Calculated properties

| Formula | Symmetry | System | Theory | Result |
|---|---|---|---|---|
| ordered Mg0.4Cd0.2Zn0.4O | C2 | Ga substitutional on Cd, 1 out of 4 | DFT-r2SCAN | unit-cell edge length a 10.35 angstrom; b lattice parameter 4.642 angstrom; c-axis lattice parameter 7.324 angstrom; average of the 4 shortest interatomic distances from the doping site 1.886 angstrom; volume change per atom -1.008 % |
| WCrB2 | I41md | (110) surface, 5.3 Å film | DFT-r2SCAN | γ_surf 2.90 J m⁻² |
| GdPt2Si2 | P4/nmm | (1 0 0) facet, 8.3 Å thick film | DFT-HSE06 | theoretical energy band gap 0.00 eV |
| TiIr2In | P4/mmm | neutral missing Ti atom, supercell of 32 atoms | HSE03 | density of states N(E) averaged over approximately EF ± 0.4 eV 0.296 states/eV per atom |
| Pb2AlNbO6 | Fm-3m | Sn substitutional on Pb, 1 out of 8 | DD-RSH-CAM | theoretical widest band gap in the vicinity of the Fermi level 3.453 eV; theoretical energy gap between occupied and unoccupied states 3.453 eV |
| GaAl2AsSb2 | I-4m2 | Si substituting for Ga, 1 in 5 | DFT-r2SCAN | unit-cell edge length a 4.243 angstrom; c-axis lattice parameter 17.97 angstrom; average of the 4 shortest interatomic distances from the doping site 2.617 angstrom; volume change per atom 0.058 % |
| TaO2I | Cmcm | 2D slab, 1L nanosheet | TASK | E_vac − E_CBM 4.45 eV |
| HfPt7 | I4/mmm | (1 0 0) facet, 7.9 Å thick film | DFT-PBEsol | work function 5.22 eV |
| WPd4Au | Pmmm | - | DFT-PBEsol | volume per atom 15.0 Å3/atom |
| Fe2Co | I4/mmm | - | PBEsol+DMFT | highest long-lived on-site d-electron moment in the paramagnetic (PM) phase 2.144 Bohr magnetons; max. d-shell μ_inst 2.536 Bohr magnetons |
| TiNi6Ge | P4/mmm | neutral missing Ni atom (next to 4 Ge and 8 Ni), supercell of 32 atoms | DFT-HSE06 | density of states N(E) averaged over approximately EF ± 0.4 eV 0.275 states/eV per atom |
| ordered Hg0.5Zn0.5S | - | (11-20)-oriented film, roughly 8 angstroms thick, using the ordered phase's crystallographic axes, outermost sulfur atoms replaced by selenium | DFT-HSE06 | E_vac − E_CBM 3.96 eV |